Calculated properties

Crystal, Space group, Theory, ΔEg(ZPR) with r²SCAN phonons [meV], Band gap renormalization at room temperature relative to the static lattice (r2SCAN phonons) [meV], Band gap temperature coefficient near 300 K (r2SCAN phonons) [meV/K]
Zn3BeTe4, P-43m, "r2SCAN's harmonic phonons, and in part a learned potential's expansion of a structure that it relaxed and DFT didn't", -63, -150, -0.393
CdZn3S4, I-42m, "r2SCAN's harmonic phonons, and in part a learned potential's expansion of a structure that it relaxed and DFT didn't", -117, -203, -0.450
MgZn3Te4, I-42m, "r2SCAN's harmonic phonons, and in part a learned potential's expansion of a structure that it relaxed and DFT didn't", -66, -179, -0.509